Within r²SCAN, the Σ41 (443)[1-10] symmetric tilt grain boundary in CsCl-type RhAl (remark: a lower structure may exist) is found to have a radius of the largest interstitial hole, to the nearest nucleus of 2.16 Å.
Within r²SCAN, the Σ37 (750)[001] symmetric tilt grain boundary in bcc Ta is found to have a radius of the largest interstitial hole, to the nearest nucleus of 2.07 Å.
the Σ3 (112)[1-10] symmetric tilt grain boundary in fluorite NiSi2 was studied in r²SCAN, where its radius of the largest interstitial hole, to the nearest nucleus equals 2.33 Å.
the Σ15 (5-12)[11-2] symmetric tilt grain boundary in CsCl-type NiAl was studied in r²SCAN, where its radius of the largest interstitial hole, to the nearest nucleus equals 2.07 Å.
the Σ41 (910)[001] symmetric tilt grain boundary in fcc Ir was studied in r²SCAN, where its radius of the largest interstitial hole, to the nearest nucleus equals 2.39 Å.
Within r²SCAN, the (32-52) twin boundary in A3 Ru is found to have a radius of the largest interstitial hole, to the nearest nucleus of 2.14 Å.
the asymmetric 19.1° tilt grain boundary about [111], (-1 5 -4)/(-1 2 -1) in fcc Rh was studied in r²SCAN, where its radius of the largest interstitial hole, to the nearest nucleus equals 2.15 Å.
the Σ3 [1-10] (11-1)/(-1-15) asymmetrical tilt grain boundary in bcc molybdenum was studied in r²SCAN, where its radius of the largest interstitial hole, to the nearest nucleus equals 2.07 Å.
Within r²SCAN, the Σ11 [1-10] asymmetric tilt boundary with (441)/(-2-25) boundary planes in FCC Ag (remark: a lower structure may exist; may depend on the cell's size) is found to have a radius of the largest interstitial hole, to the nearest nucleus of 2.31 Å.
the Σ5 (430)/(100)[001] asymmetric tilt grain boundary in CsCl-type RuAl was studied in r²SCAN (remark: may depend on the cell's size), where its radius of the largest interstitial hole, to the nearest nucleus equals 2.13 Å.
Within r²SCAN, the (332)[1-10] symmetric tilt GB in C11b-structured MoSi2 is found to have a radius of the largest interstitial hole, to the nearest nucleus of 2.12 Å.
the Σ3 (110)/(114)[1-10] asymmetric tilt grain boundary in fcc Cu was studied in r²SCAN, where its radius of the largest interstitial hole, to the nearest nucleus equals 1.90 Å.
Within r²SCAN, the Σ7 (111) twist grain boundary in diamond-cubic Ge (remark: may depend on the cell's size) is found to have a radius of the largest interstitial hole, to the nearest nucleus of 2.70 Å.
Within r²SCAN, the (33-61) twin boundary in WC-type WC is found to have a radius of the largest interstitial hole, to the nearest nucleus of 2.07 Å.
the Σ55 (9-52)[11-2] symmetric tilt grain boundary in bcc W was studied in r²SCAN, where its radius of the largest interstitial hole, to the nearest nucleus equals 2.23 Å.